First-principles data

Q: What does LDA give for ordered AlP0.5As0.5 (Pmn21, orthorhombic)?
A: The Debye temperature (elastic) is 458.2 K.